DFT results

Compound	Symmetry	Method	Cell volume per atom [Å³/atom]
SrRhAuGa2	P4/nmm	PET-MAD-S 1.6 (machine-learned potential)	20.2